DFT results

Within MVS, tetragonal AuCu₂GeTe₄ (No. 121) is found to have a density of states within about 0.2 eV of the Fermi level of 0.472 states/eV per atom.

Within CHGNet 0.3.0 (machine-learned potential), Mn6O (P-31m) (remark: doubtful: it relaxed to a cell whose proportions differ from the given one's by over 8%) is found to have a volume of 10.3 Å³/atom.

BaAl2TiO6 (P4/mmm) was studied in LAK, where its hole mass (harmonic mean over directions) equals 2.017 m_e.

Within PBEsol, monoclinic ScSbSe₃ (No. 9) is found to have a theoretical smallest direct gap of 0.912 eV.

Within PET-OMat-S (machine-learned potential), orthorhombic Ta₂Ir₅Fe (No. 38) is found to have a volume of 14.7 Å³/atom.

Within MACE-MPA-0 (machine-learned potential), tetragonal FeCu₂Al₄ (No. 139) (remark: without LO-TO splitting) is found to have a highest zone-center phonon frequency of 327 cm-1.

Within r2SCAN, SbAlPAs (I41md) is found to have a volume of 20.3 Å³/atom.

Within HSE06, orthorhombic TiNb₁₁ (No. 65) is found to have a volume of 17.8 Å³/atom.

Within r2SCAN, tetragonal MnCd₂ (No. 123) (same cell size and shape as MnAl₂) is found to have a net magnetic moment of 1.04 μB/atom.

monoclinic Sr₂YScAg₄Zn₄ (No. 12) was studied in PBEsol (remark: without LO-TO splitting), where its highest zone-center phonon frequency equals 197 cm-1.

tetragonal LaCoZn₆ (No. 123) was studied in HSE03 (remark: not the ground state; without LO-TO splitting), where its highest zone-center phonon frequency equals 221 cm-1.

Within r2SCAN+D3(BJ), monoclinic C₄OS₅ (No. 7) (at 8 GPa) is found to have a mean electron effective mass of 1.49 m_e.